{"formula": "fluorite CeO2", "case": "Sr(Ce)", "xc": "HSE06", "shortest Sr–O separation, defect charge +2 [Å]": 2.44, "magnitude of the Sr displacement from its lattice site for defect charge +2 [Å]": 0.00, "shortest Sr–O separation, defect charge 0 [Å]": 2.45, "magnitude of the Sr displacement from its lattice site for defect charge 0 [Å]": 0.06, "shortest Sr–O separation, defect charge -2 [Å]": 2.51, "magnitude of the Sr displacement from its lattice site for defect charge -2 [Å]": 0.00}
{"formula": "tetragonal perovskite BaTiO3", "case": "Sr(Ti)", "xc": "r2SCAN", "remark": "the perfect host is probably unstable at 0 K", "shortest Sr–O separation, defect charge 0 [Å]": 2.26, "magnitude of the Sr displacement from its lattice site for defect charge 0 [Å]": 0.29, "shortest Sr–O separation, defect charge -2 [Å]": 2.25, "magnitude of the Sr displacement from its lattice site for defect charge -2 [Å]": 0.07}